Computed values

diffusion of the pair of substitutional Si and a vacancy on Ti sites along the Σ5 (210)[001] symmetric tilt grain boundary in rock-salt TiN by RPBE (remark: not checked against measurements; not relaxed in its magnetic state) -> defect segregation energy with respect to bulk TiN (negative = bound) -1.10 eV